Mo3Pt5 [Pbam]
functional: SevenNet-0 (machine-learned potential)
remark: without LO-TO splitting
highest zone-center phonon: 192 cm⁻¹

Y4Ru2NiGa intermetallic [R-3m]
functional: SevenNet-0 (machine-learned potential)
remark: without LO-TO splitting
highest zone-center phonon: 171 cm⁻¹

Ca2AgCuS2F2 [P-4m2]
functional: DFT-PBEsol
remark: without LO-TO splitting
highest zone-center phonon: 338 cm⁻¹

TaPd2Cu intermetallic [I4/mmm]
functional: HISS
remark: without LO-TO splitting
highest zone-center phonon: 229 cm⁻¹

KSbF6 [R-3]
functional: BLYP+U
remark: without LO-TO splitting
highest zone-center phonon: 594 cm⁻¹

Ti2Cu3Ni [Cmmm]
functional: DFT-PBEsol
remark: without LO-TO splitting
highest zone-center phonon: 266 cm⁻¹

zinc gallium tin antimonide (ZnGaSnSb3) [Imm2]
functional: DFT-PBEsol
remark: without LO-TO splitting
highest zone-center phonon: 209 cm⁻¹

ordered Hg0.25Zn0.75S [P3m1], +1% equibiaxial strain in (0001)
functional: DFT-PBEsol
remark: without LO-TO splitting
highest zone-center phonon: 334 cm⁻¹

Cr3Fe7Ni2Pd2 intermetallic [P4mm]
functional: SevenNet-0 (machine-learned potential)
remark: without LO-TO splitting
highest zone-center phonon: 295 cm⁻¹

Co2InAsP [Fmm2]
functional: MACE-MPA-0 (machine-learned potential)
remark: doubtful: it relaxed to a cell whose proportions differ from the given one's by over 8%; without LO-TO splitting
highest zone-center phonon: 272 cm⁻¹

Sr2Pd3MgBi4 intermetallic [P-4m2]
functional: SevenNet-0 (machine-learned potential)
remark: without LO-TO splitting
highest zone-center phonon: 225 cm⁻¹

AuRb2Cs2Br2Cl [P2/m]
functional: PET-OMat-S (machine-learned potential)
remark: without LO-TO splitting
highest zone-center phonon: 109 cm⁻¹

La2CoAg intermetallic [P4/mmm]
functional: PET-OMat-S (machine-learned potential)
remark: without LO-TO splitting
highest zone-center phonon: 130 cm⁻¹

Y3Pt2AuIn3 intermetallic [P-62m]
functional: SevenNet-l3i5 (machine-learned potential)
remark: without LO-TO splitting
highest zone-center phonon: 159 cm⁻¹

CsAgSe [Cmcm]
functional: DFT (r2SCAN)
remark: without LO-TO splitting
highest zone-center phonon: 262 cm⁻¹

C2H2Cl4 [P2_1/c], at 1 GPa
functional: rVV10
remark: without LO-TO splitting
highest zone-center phonon: 3032 cm⁻¹

SnPb7S6Se2 [C2/m]
functional: PET-OMAD-S (machine-learned potential)
remark: without LO-TO splitting
highest zone-center phonon: 214 cm⁻¹

palladium germanide (Pd2Ge3) [P6_3/mmc]
functional: DFT-PBEsol
remark: without LO-TO splitting
highest zone-center phonon: 225 cm⁻¹

NiCu4 intermetallic [I4/mmm]
functional: EAM (force field)
remark: without LO-TO splitting
highest zone-center phonon: 276 cm⁻¹

CSe2 [Pa-3]
functional: vdW-DF2
remark: without LO-TO splitting
highest zone-center phonon: 1206 cm⁻¹

AlB2-type CrB2
functional: DFT-PBEsol
remark: without LO-TO splitting
highest zone-center phonon: 947 cm⁻¹

AlGa4AsN6 [R3]
functional: DFT-PBEsol
remark: without LO-TO splitting
highest zone-center phonon: 741 cm⁻¹

silver gold indium antimonide (AgAu2InSb2) [P-4m2]
functional: WC
remark: without LO-TO splitting
highest zone-center phonon: 155 cm⁻¹

sodium hafnium fluoride (Na2HfF6) [Immm]
functional: DFT-PBEsol
remark: without LO-TO splitting
highest zone-center phonon: 522 cm⁻¹

HgMg5SSe5 [R3]
functional: PET-MAD-S 1.6 (machine-learned potential)
remark: without LO-TO splitting
highest zone-center phonon: 315 cm⁻¹

silver gold iodide (AgAuI4) [C2/m]
functional: rev-vdW-DF2
remark: without LO-TO splitting
highest zone-center phonon: 169 cm⁻¹

Sb2SSe2 [Cc]
functional: DFT (r2SCAN)
remark: doubtful: it relaxed to a cell whose proportions differ from the given one's by over 8%; without LO-TO splitting
highest zone-center phonon: 319 cm⁻¹

titanium vanadium rhenium sulfide (Ti2VReS8) [Imm2]
functional: r²SCAN+D3(BJ)
remark: without LO-TO splitting
highest zone-center phonon: 456 cm⁻¹

AgCu3Ge2S4Se2 [P1]
functional: PET-OMat-S (machine-learned potential)
remark: without LO-TO splitting
highest zone-center phonon: 376 cm⁻¹

Sc4IrCoAu2 intermetallic [R-3m]
functional: MACE-MPA-0 (machine-learned potential)
remark: without LO-TO splitting
highest zone-center phonon: 216 cm⁻¹

MgTiZn intermetallic [P4/nmm]
functional: PET-OMat-S (machine-learned potential)
remark: without LO-TO splitting
highest zone-center phonon: 256 cm⁻¹

BaYBi [I4/mmm]
functional: PET-MAD-S 1.6 (machine-learned potential)
remark: without LO-TO splitting
highest zone-center phonon: 153 cm⁻¹